DFT results

| compound | system | functional | remark | core-level Co 2p3/2 binding-energy shift (relative to the substrate's own line) [eV] |
|---|---|---|---|---|
| bare CoSi2(111), ending in a Si-Co-Si trilayer | surface Co atom (bonded to 7 Si, and to Al of the adsorbate; 0.6 Å below the adsorbate-free surface's top heavy atom; one of 3 alike) beside reacted AlEt3 (split into C2H5Al (on Co and Si) and 2 × C2H5 (on Si)), coverage 0.91 per nm² | PBEsol ΔSCF on r²SCAN+rVV10 geometries | its lab check passed, but had no case like this; other products may be lower | -0.31 |
| bare (0001)-oriented cobalt surface | surface Co atom (bonded to 9 Co, and to C of the adsorbate; 0.2 Å above the adsorbate-free surface's top heavy atom; one of 2 alike) beside intact adsorbed Mo(CO)6, surface concentration Γ = 1.19 nm⁻² | RPBE ΔSCF on r²SCAN+rVV10 geometries | its lab check passed, but had no case like this; at best metastable, as a reacted form is lower; about the mean of a spin-split line | -0.11 |